First-principles data

Formula  Space group  Method  Result
K2CdPH  P21/m  r2SCAN meta-GGA  mean Bader basin volume (K) 22.8 Å³; mean Bader basin volume (Cd) 21.6 Å³; mean Bader basin volume (P) 37.1 Å³; mean Bader basin volume (H) 16.7 Å³
Y₆PtTe₅  C2/m, no. 12  r2SCAN+rVV10  mean Bader basin volume (Y) 16.8 Å³; mean Bader basin volume (Pt) 39.9 Å³; mean Bader basin volume (Te) 41.5 Å³
C17H15BrO2  P21  r2SCAN+rVV10  mean Bader basin volume (C) 10.1 Å³; mean Bader basin volume (H) 6.3 Å³; mean Bader basin volume (O) 14.8 Å³; mean Bader basin volume (Br) 36.5 Å³
Y3Ag2Sn  Cmmm  r2SCAN meta-GGA  mean Bader basin volume (Y) 17.5 Å³; mean Bader basin volume (Ag) 30.4 Å³; mean Bader basin volume (Sn) 36.3 Å³
Ca5Te4S  Immm  r2SCAN+rVV10  mean Bader basin volume (Ca) 14.5 Å³; mean Bader basin volume (Te) 47.7 Å³; mean Bader basin volume (S) 37.7 Å³
TiTa4Mo  C2/m  r2SCAN meta-GGA  mean Bader basin volume (Ti) 11.3 Å³; mean Bader basin volume (Ta) 18.7 Å³; mean Bader basin volume (Mo) 18.5 Å³
CH5N7O3  C2/c  r2SCAN+rVV10  mean Bader basin volume (C) 4.5 Å³; mean Bader basin volume (H) 2.7 Å³; mean Bader basin volume (O) 15.5 Å³; mean Bader basin volume (N) 11.7 Å³
CsRb₃Cr₂O₈  P3̄m1, no. 164  r2SCAN meta-GGA  mean Bader basin volume (Cs) 35.7 Å³; mean Bader basin volume (Rb) 27.1 Å³; mean Bader basin volume (Cr) 7.3 Å³; mean Bader basin volume (O) 18.8 Å³
MgNiGe  I4/mmm, no. 139  r2SCAN meta-GGA  mean Bader basin volume (Mg) 6.1 Å³; mean Bader basin volume (Ni) 14.8 Å³; mean Bader basin volume (Ge) 25.7 Å³
BaAgGaSn₂  I4̄m2, no. 119  r2SCAN meta-GGA  mean Bader basin volume (Ba) 28.6 Å³; mean Bader basin volume (Ag) 24.7 Å³; mean Bader basin volume (Ga) 22.9 Å³; mean Bader basin volume (Sn) 30.1 Å³
ScSe  P-6m2  r2SCAN meta-GGA  mean Bader basin volume (Sc) 13.0 Å³; mean Bader basin volume (Se) 28.5 Å³
Sc₄AuPSe₂  P2/m, no. 10  r2SCAN meta-GGA  mean Bader basin volume (Sc) 11.2 Å³; mean Bader basin volume (Au) 31.4 Å³; mean Bader basin volume (P) 28.2 Å³; mean Bader basin volume (Se) 29.3 Å³
CaAg8Al4  I4/mmm  r2SCAN meta-GGA  mean Bader basin volume (Ca) 13.9 Å³; mean Bader basin volume (Ag) 21.1 Å³; mean Bader basin volume (Al) 12.0 Å³
TiW  Cmmm, no. 65  r2SCAN meta-GGA  mean Bader basin volume (Ti) 11.2 Å³; mean Bader basin volume (W) 21.1 Å³
KTl₂NpBr₆  P2₁/c, no. 14  r2SCAN+U  mean Bader basin volume (K) 22.2 Å³; mean Bader basin volume (Tl) 34.2 Å³; mean Bader basin volume (Np) 22.1 Å³; mean Bader basin volume (Br) 42.7 Å³
MgIr₃Al₂  P4/mmm, no. 123  r2SCAN meta-GGA  mean Bader basin volume (Mg) 4.7 Å³; mean Bader basin volume (Ir) 23.2 Å³; mean Bader basin volume (Al) 4.2 Å³
LiSrNiF₆  P3̄1c, no. 163  r2SCAN+U  mean Bader basin volume (Li) 2.9 Å³; mean Bader basin volume (Sr) 17.5 Å³; mean Bader basin volume (Ni) 7.0 Å³; mean Bader basin volume (F) 15.3 Å³
HfMoMn  Imma  r2SCAN meta-GGA  mean Bader basin volume (Hf) 15.0 Å³; mean Bader basin volume (Mo) 19.6 Å³; mean Bader basin volume (Mn) 14.9 Å³
C₂₆H₃₂N₄NiO₄P₂S₄  P1̄, no. 2  r2SCAN+rVV10  mean Bader basin volume (N) 15.0 Å³; mean Bader basin volume (H) 6.1 Å³; mean Bader basin volume (Ni) 10.1 Å³; mean Bader basin volume (C) 10.5 Å³; mean Bader basin volume (P) 6.7 Å³; mean Bader basin volume (O) 14.6 Å³
Cs2UOI5  I4mm  r2SCAN+U  mean Bader basin volume (Cs) 43.4 Å³; mean Bader basin volume (U) 20.0 Å³; mean Bader basin volume (O) 21.2 Å³; mean Bader basin volume (I) 53.9 Å³
Ir₂Pt  Immm, no. 71  r2SCAN meta-GGA  mean Bader basin volume (Ir) 14.5 Å³; mean Bader basin volume (Pt) 14.7 Å³
V₆IrGa  Amm2, no. 38  r2SCAN meta-GGA  mean Bader basin volume (V) 11.5 Å³; mean Bader basin volume (Ir) 22.3 Å³; mean Bader basin volume (Ga) 15.8 Å³
Cs2KYF6  Fm-3m  r2SCAN meta-GGA  mean Bader basin volume (Cs) 36.8 Å³; mean Bader basin volume (K) 18.1 Å³; mean Bader basin volume (Y) 12.0 Å³; mean Bader basin volume (F) 17.7 Å³
Pa₃Sb₄  I4̄3d, no. 220  r2SCAN+rVV10  mean Bader basin volume (Pa) 23.1 Å³; mean Bader basin volume (Sb) 30.7 Å³